DFT results

We ran DFT-r2SCAN on Ruddlesden-Popper BaLa2Fe2O7 and found that its density is 6.61 g/cm³, its energy above competing phases is -10 meV/atom and its cohesive energy is 6.09 eV/atom.

When Ga2AlN3 in No. 44 is calculated with DFT-r2SCAN, the density is 5.22 g/cm³, the energy above competing phases is 13 meV/atom and the cohesive energy is 4.91 eV/atom.